At the LAK with a full core hole on r2SCAN geometries level, an O atom (neighbours Ga at 1.86 Å (which has 4 O), Zn at 1.91 Å (4 O), In at 2.10 Å (5 O)) in a-InGaZnO4 at a low density of 5.53 g/cm³ (defect-free, quenched sample 8, 1 eV broadening, energy scale calibrated to ZnO's measured peak) (remark: such values missed their lab check; a learned potential made the glass) shows an O K-edge onset energy (σ = 0.25 Mb) of 532.10 eV, a centroid energy of the O K-edge absorption spectrum between 528 and 548 eV of 538.48 eV, an O K-edge XAS peak position (1st of 2 peaks) of 534.3 eV and an O K-edge absorption peak energy (2nd of 2 peaks) of 536.9 eV.